| Formula | Case | Functional | Result |
|---|---|---|---|
| vapor-phase conversion of TaH3Br2 and SiH4 into TaH4Br and SiH3Br by exchange of ligands | - | ωB97X-D3(BJ) | Ta-Br distance (reacting bond in the first reactant) 2.40 Å; Ta-Br Mayer bond order (reacting bond in the first reactant) 1.21; Hirshfeld charge on the Ta in the first reactant 0.46 e; Si-H distance (reacting bond in the second reactant) 1.48 Å; Si-H Mayer bond order (reacting bond in the second reactant) 0.96; Hirshfeld charge on the Si in the second reactant 0.29 e |
| reactant complex of the gas-phase ligand exchange TaBr5 + Al(N(CH3)2)3 → Ta(N(CH3)2)Br4 + Al(N(CH3)2)2Br | singlet | ωB97X-D3(BJ) | Ta-Br distance (bond that the reaction breaks) 2.51 Å; Ta-Br Mayer bond order (bond that the reaction breaks) 0.99; Al-N distance (bond that the reaction breaks) 1.82 Å; Al-N Mayer bond order (bond that the reaction breaks) 0.98; Ta-N distance (bond that the reaction forms) 4.00 Å; Ta-N Mayer bond order (bond that the reaction forms) 0.05 |